Computed values

5-layer stack of InSe in AbbA BccB AbbA BccB CaaC stacking, stacking listed bottom to top, anions in uppercase by HSE06 on r²SCAN+rVV10 geometries (remark: not checked against measurements) -> mean electrostatic potential at layer 2's atoms minus layer 1's (from the bottom) 13.6 mV, mean electrostatic potential at layer 3's atoms minus layer 2's (from the bottom) 1.5 mV, mean electrostatic potential at layer 4's atoms minus layer 3's (from the bottom) -0.5 mV, mean electrostatic potential at layer 5's atoms minus layer 4's (from the bottom) -13.4 mV
4 layers of GaSe stacked AbbA CaaC AccA CaaC (anion sites in capitals), stacking listed bottom to top, anions in uppercase by rev-vdW-DF2 with spin-orbit coupling (remark: not checked against measurements) -> mean electrostatic potential at layer 2's atoms minus layer 1's (from the bottom) 37.4 mV, mean electrostatic potential at layer 3's atoms minus layer 2's (from the bottom) -1.7 mV, mean electrostatic potential at layer 4's atoms minus layer 3's (from the bottom) -12.1 mV
6-layer stack of BN in Ab Bc Ca Bc Ca Ab stacking, stacking listed bottom to top, anions in uppercase by LDA (remark: not checked against measurements) -> mean electrostatic potential at layer 2's atoms minus layer 1's (from the bottom) 163.3 mV, mean electrostatic potential at layer 3's atoms minus layer 2's (from the bottom) 141.6 mV, mean electrostatic potential at layer 4's atoms minus layer 3's (from the bottom) -136.7 mV, mean electrostatic potential at layer 5's atoms minus layer 4's (from the bottom) 142.5 mV, mean electrostatic potential at layer 6's atoms minus layer 5's (from the bottom) 131.3 mV
a 5-layer stack of H-MoTe2 in AbA BcB CaC BcB CaC stacking, sites lettered from the bottom, anions in capitals by HSE06 on r²SCAN+rVV10 geometries (remark: not checked against measurements) -> mean electrostatic potential at layer 2's atoms minus layer 1's (from the bottom) -43.9 mV, mean electrostatic potential at layer 3's atoms minus layer 2's (from the bottom) -51.2 mV, mean electrostatic potential at layer 4's atoms minus layer 3's (from the bottom) 48.8 mV, mean electrostatic potential at layer 5's atoms minus layer 4's (from the bottom) -57.5 mV